Calculated properties

the first intermediate in the aqueous cleavage of the Si-As bond of SiF3-AsH2 (a cluster model of arsenic-doped silicon) by water (3 further explicit waters, in pure water, associative path; at this point: adduct) was studied in B3LYP-D4/C-PCM, where its Si-As bond distance (bond to the leaving group) equals 2.373 angstrom, its length of the new Si-O bond equals 1.734 angstrom and its angle θ between the newly formed bond and the bond to the leaving group (LG) equals 127 degrees. the first intermediate in the aqueous cleavage of the Si-As bond of SiF3-AsH2 (a cluster model of arsenic-doped silicon) by OH⁻ (3 further explicit waters, etchant at 1 mol/L, associative path; at this point: adduct) was studied in B3LYP-D4/C-PCM, where its Si-As bond distance (bond to the leaving group) equals 2.384 angstrom, its length of the new Si-O bond equals 1.684 angstrom and its angle θ between the newly formed bond and the bond to the leaving group (LG) equals 121 degrees.